compound	space group	method	ρ_calc [g cm⁻³]	ΔE vs. competing phases [meV/atom]	E_coh per atom [eV per atom]	measured
orthorhombic La₆BO₆N₃	Cmc2₁, #36	r2SCAN meta-GGA	6.47	-20	6.74	La6BO6N3 (orthorhombic, Cmcm): density 6.437 g/cm³ (calculated from X-ray cell)